formula	case	functional	remark	result
an isolated pair of neutral Ru and Lu atoms	lowest electronic state found, spin-unrestricted	scalar-relativistic r2SCAN	-	difference between the numbers of majority- and minority-spin electrons at 0.8 Å 1; difference between the numbers of majority- and minority-spin electrons at 0.9 Å 1; difference between the numbers of majority- and minority-spin electrons at 1 Å 1; difference between the numbers of majority- and minority-spin electrons at 1.1 Å 1; difference between the numbers of majority- and minority-spin electrons at 1.2 Å 1; difference between the numbers of majority- and minority-spin electrons at 1.3 Å 1
neutral B atom interacting with a neutral Sc atom in vacuum	lowest electronic state found, spin-unrestricted	scalar-relativistic ωB97M-V	unlike r2SCAN's	difference between the numbers of majority- and minority-spin electrons at 0.15 Å 0.00; difference between the numbers of majority- and minority-spin electrons at 0.2 Å 0.00
neutral Y atom interacting with a neutral Sb atom in vacuum	lowest electronic state found, spin-unrestricted	scalar-relativistic r2SCAN	-	difference between the numbers of majority- and minority-spin electrons at 0.8 Å 2; difference between the numbers of majority- and minority-spin electrons at 0.9 Å 2; difference between the numbers of majority- and minority-spin electrons at 1 Å 2; difference between the numbers of majority- and minority-spin electrons at 1.1 Å 2; difference between the numbers of majority- and minority-spin electrons at 1.2 Å 2; difference between the numbers of majority- and minority-spin electrons at 1.3 Å 2
neutral Mo atom interacting with a neutral Xe atom in vacuum	lowest electronic state found, spin-unrestricted	scalar-relativistic PBE0	unlike r2SCAN's	difference between the numbers of majority- and minority-spin electrons at 1.4 Å 4; difference between the numbers of majority- and minority-spin electrons at 2.2 Å 4
neutral Mn atom interacting with a neutral Cs atom in vacuum	lowest electronic state found, spin-unrestricted	scalar-relativistic r2SCAN	-	difference between the numbers of majority- and minority-spin electrons at 1.3 Å 2; difference between the numbers of majority- and minority-spin electrons at 1.4 Å 2; difference between the numbers of majority- and minority-spin electrons at 2 Å 4
neutral Ne atom interacting with a neutral Se atom in vacuum	lowest electronic state found, spin-unrestricted	scalar-relativistic r2SCAN	-	difference between the numbers of majority- and minority-spin electrons at 1.8 Å 0.00; difference between the numbers of majority- and minority-spin electrons at 2 Å 2; difference between the numbers of majority- and minority-spin electrons at 2.2 Å 2; difference between the numbers of majority- and minority-spin electrons at 2.4 Å 2; difference between the numbers of majority- and minority-spin electrons at 2.6 Å 2; difference between the numbers of majority- and minority-spin electrons at 2.8 Å 2
homonuclear pair of neutral aluminum atoms in isolation	lowest electronic state found, spin-unrestricted	scalar-relativistic r2SCAN	-	difference between the numbers of majority- and minority-spin electrons at 0.5 Å 0.00; difference between the numbers of majority- and minority-spin electrons at 0.6 Å 0.00; difference between the numbers of majority- and minority-spin electrons at 0.7 Å 2; difference between the numbers of majority- and minority-spin electrons at 0.8 Å 2; difference between the numbers of majority- and minority-spin electrons at 0.9 Å 2; difference between the numbers of majority- and minority-spin electrons at 1 Å 2
neutral Te atom interacting with a neutral I atom in vacuum	lowest electronic state found, spin-unrestricted	scalar-relativistic r2SCAN	-	difference between the numbers of majority- and minority-spin electrons at 0.8 Å 3; difference between the numbers of majority- and minority-spin electrons at 1 Å 1; difference between the numbers of majority- and minority-spin electrons at 1.1 Å 1; difference between the numbers of majority- and minority-spin electrons at 1.2 Å 1; difference between the numbers of majority- and minority-spin electrons at 1.3 Å 1; difference between the numbers of majority- and minority-spin electrons at 1.4 Å 1
an isolated pair of neutral Zr and Ba atoms	lowest electronic state found, spin-unrestricted	scalar-relativistic PBE0	unlike r2SCAN's	difference between the numbers of majority- and minority-spin electrons at 0.45 Å 4; difference between the numbers of majority- and minority-spin electrons at 2 Å 0.00; difference between the numbers of majority- and minority-spin electrons at 2.2 Å 0.00; difference between the numbers of majority- and minority-spin electrons at 2.4 Å 4
neutral Y atom interacting with a neutral In atom in vacuum	lowest electronic state found, spin-unrestricted	scalar-relativistic Hartree-Fock	unlike r2SCAN's	difference between the numbers of majority- and minority-spin electrons at 1.3 Å 4; difference between the numbers of majority- and minority-spin electrons at 1.4 Å 4; difference between the numbers of majority- and minority-spin electrons at 1.5 Å 4; difference between the numbers of majority- and minority-spin electrons at 1.6 Å 4; difference between the numbers of majority- and minority-spin electrons at 2.2 Å 4
neutral V atom interacting with a neutral Pb atom in vacuum	lowest electronic state found, spin-unrestricted	scalar-relativistic MP2	unlike r2SCAN's	difference between the numbers of majority- and minority-spin electrons at 2 Å 1; difference between the numbers of majority- and minority-spin electrons at 2.2 Å 7; difference between the numbers of majority- and minority-spin electrons at 2.4 Å 7
neutral B atom interacting with a neutral Rb atom in vacuum	lowest electronic state found, spin-unrestricted	scalar-relativistic LDA	unlike r2SCAN's	difference between the numbers of majority- and minority-spin electrons at 0.125 Å 2; difference between the numbers of majority- and minority-spin electrons at 0.15 Å 2; difference between the numbers of majority- and minority-spin electrons at 0.2 Å 0.00; difference between the numbers of majority- and minority-spin electrons at 0.25 Å 0.00; difference between the numbers of majority- and minority-spin electrons at 0.3 Å 0.00
neutral Ne atom interacting with a neutral Xe atom in vacuum	lowest electronic state found, spin-unrestricted	scalar-relativistic r2SCAN	-	difference between the numbers of majority- and minority-spin electrons at 3 Å 0.00; difference between the numbers of majority- and minority-spin electrons at 3.25 Å 0.00
an isolated pair of neutral Co and Ir atoms	lowest electronic state found, spin-unrestricted	scalar-relativistic CCSD(T)	less sure, as one determinant describes the pair poorly; unlike r2SCAN's	difference between the numbers of majority- and minority-spin electrons at 1.5 Å 2
neutral H atom interacting with a neutral Ga atom in vacuum	lowest electronic state found, spin-unrestricted	scalar-relativistic Hartree-Fock	unlike r2SCAN's	difference between the numbers of majority- and minority-spin electrons at 0.7 Å 2
homonuclear pair of neutral ruthenium atoms in isolation	lowest electronic state found, spin-unrestricted	scalar-relativistic ωB97M-V	unlike r2SCAN's	difference between the numbers of majority- and minority-spin electrons at 0.35 Å 2; difference between the numbers of majority- and minority-spin electrons at 0.7 Å 4
neutral He atom interacting with a neutral La atom in vacuum	lowest electronic state found, spin-unrestricted	scalar-relativistic ωB97M-V	unlike r2SCAN's	difference between the numbers of majority- and minority-spin electrons at 2.4 Å 1; difference between the numbers of majority- and minority-spin electrons at 2.6 Å 1; difference between the numbers of majority- and minority-spin electrons at 2.8 Å 1; difference between the numbers of majority- and minority-spin electrons at 3 Å 1; difference between the numbers of majority- and minority-spin electrons at 3.25 Å 1
neutral Mg atom interacting with a neutral Te atom in vacuum	lowest electronic state found, spin-unrestricted	scalar-relativistic r2SCAN	-	difference between the numbers of majority- and minority-spin electrons at 1.3 Å 0.00; difference between the numbers of majority- and minority-spin electrons at 1.4 Å 0.00; difference between the numbers of majority- and minority-spin electrons at 1.5 Å 0.00; difference between the numbers of majority- and minority-spin electrons at 1.6 Å 0.00; difference between the numbers of majority- and minority-spin electrons at 1.8 Å 0.00; difference between the numbers of majority- and minority-spin electrons at 2 Å 0.00
neutral Mg atom interacting with a neutral Ru atom in vacuum	lowest electronic state found, spin-unrestricted	scalar-relativistic Hartree-Fock	unlike r2SCAN's	difference between the numbers of majority- and minority-spin electrons at 0.35 Å 2; difference between the numbers of majority- and minority-spin electrons at 0.4 Å 2; difference between the numbers of majority- and minority-spin electrons at 1.3 Å 2; difference between the numbers of majority- and minority-spin electrons at 1.8 Å 4; difference between the numbers of majority- and minority-spin electrons at 2 Å 4; difference between the numbers of majority- and minority-spin electrons at 2.2 Å 4
neutral Ar atom interacting with a neutral W atom in vacuum	lowest electronic state found, spin-unrestricted	scalar-relativistic r2SCAN	-	difference between the numbers of majority- and minority-spin electrons at 1.3 Å 4; difference between the numbers of majority- and minority-spin electrons at 1.4 Å 4; difference between the numbers of majority- and minority-spin electrons at 1.5 Å 4; difference between the numbers of majority- and minority-spin electrons at 1.6 Å 4; difference between the numbers of majority- and minority-spin electrons at 1.8 Å 4; difference between the numbers of majority- and minority-spin electrons at 2 Å 4
neutral Be atom interacting with a neutral K atom in vacuum	lowest electronic state found, spin-unrestricted	scalar-relativistic r2SCAN	-	difference between the numbers of majority- and minority-spin electrons at 0.7 Å 3; difference between the numbers of majority- and minority-spin electrons at 0.8 Å 1; difference between the numbers of majority- and minority-spin electrons at 0.9 Å 1; difference between the numbers of majority- and minority-spin electrons at 1 Å 1; difference between the numbers of majority- and minority-spin electrons at 1.1 Å 3; difference between the numbers of majority- and minority-spin electrons at 1.2 Å 3
neutral Na atom interacting with a neutral In atom in vacuum	lowest electronic state found, spin-unrestricted	scalar-relativistic LDA	unlike r2SCAN's	difference between the numbers of majority- and minority-spin electrons at 0.4 Å 0.00; difference between the numbers of majority- and minority-spin electrons at 0.9 Å 2; difference between the numbers of majority- and minority-spin electrons at 2.6 Å 0.00
neutral Mn atom interacting with a neutral Kr atom in vacuum	lowest electronic state found, spin-unrestricted	scalar-relativistic r2SCAN	-	difference between the numbers of majority- and minority-spin electrons at 3.25 Å 5; difference between the numbers of majority- and minority-spin electrons at 3.5 Å 5; difference between the numbers of majority- and minority-spin electrons at 3.75 Å 5
neutral Tc atom interacting with a neutral Ru atom in vacuum	lowest electronic state found, spin-unrestricted	scalar-relativistic r2SCAN	spin-contaminated, so the true ground state's may differ	difference between the numbers of majority- and minority-spin electrons at 0.45 Å 1; difference between the numbers of majority- and minority-spin electrons at 1.4 Å 1; difference between the numbers of majority- and minority-spin electrons at 1.5 Å 1; difference between the numbers of majority- and minority-spin electrons at 1.6 Å 1; difference between the numbers of majority- and minority-spin electrons at 1.8 Å 1; difference between the numbers of majority- and minority-spin electrons at 2 Å 3
neutral C atom interacting with a neutral Mo atom in vacuum	lowest electronic state found, spin-unrestricted	scalar-relativistic LDA	unlike r2SCAN's	difference between the numbers of majority- and minority-spin electrons at 0.7 Å 0.00
neutral Cu atom interacting with a neutral Cs atom in vacuum	lowest electronic state found, spin-unrestricted	scalar-relativistic r2SCAN	-	difference between the numbers of majority- and minority-spin electrons at 1.5 Å 0.00; difference between the numbers of majority- and minority-spin electrons at 1.6 Å 0.00; difference between the numbers of majority- and minority-spin electrons at 1.8 Å 0.00; difference between the numbers of majority- and minority-spin electrons at 2 Å 0.00; difference between the numbers of majority- and minority-spin electrons at 2.2 Å 0.00; difference between the numbers of majority- and minority-spin electrons at 2.4 Å 0.00
homonuclear pair of neutral strontium atoms in isolation	lowest electronic state found, spin-unrestricted	scalar-relativistic ωB97M-V	unlike r2SCAN's	difference between the numbers of majority- and minority-spin electrons at 0.3 Å 2; difference between the numbers of majority- and minority-spin electrons at 1.1 Å 0.00; difference between the numbers of majority- and minority-spin electrons at 1.2 Å 2; difference between the numbers of majority- and minority-spin electrons at 1.3 Å 2; difference between the numbers of majority- and minority-spin electrons at 1.4 Å 2; difference between the numbers of majority- and minority-spin electrons at 3 Å 2
an isolated pair of neutral C and Mn atoms	lowest electronic state found, spin-unrestricted	scalar-relativistic r2SCAN	-	difference between the numbers of majority- and minority-spin electrons at 0.8 Å 1; difference between the numbers of majority- and minority-spin electrons at 0.9 Å 3; difference between the numbers of majority- and minority-spin electrons at 1 Å 3; difference between the numbers of majority- and minority-spin electrons at 1.1 Å 3; difference between the numbers of majority- and minority-spin electrons at 1.2 Å 3; difference between the numbers of majority- and minority-spin electrons at 1.3 Å 3
neutral Be atom interacting with a neutral Pd atom in vacuum	lowest electronic state found, spin-unrestricted	scalar-relativistic Hartree-Fock	unlike r2SCAN's	difference between the numbers of majority- and minority-spin electrons at 0.7 Å 2; difference between the numbers of majority- and minority-spin electrons at 0.8 Å 2
free rhodium atom	lowest spin-unrestricted state found	scalar-relativistic LDA	-	net number of unpaired spins 1
neutral O atom interacting with a neutral Se atom in vacuum	lowest electronic state found, spin-unrestricted	scalar-relativistic r2SCAN	-	difference between the numbers of majority- and minority-spin electrons at 0.45 Å 2; difference between the numbers of majority- and minority-spin electrons at 0.5 Å 0.00; difference between the numbers of majority- and minority-spin electrons at 0.6 Å 0.00; difference between the numbers of majority- and minority-spin electrons at 0.7 Å 2; difference between the numbers of majority- and minority-spin electrons at 0.8 Å 2; difference between the numbers of majority- and minority-spin electrons at 0.9 Å 2
neutral Mg atom interacting with a neutral Ba atom in vacuum	lowest electronic state found, spin-unrestricted	scalar-relativistic MP2	less sure, as one determinant describes the pair poorly; unlike r2SCAN's	difference between the numbers of majority- and minority-spin electrons at 3.25 Å 0.00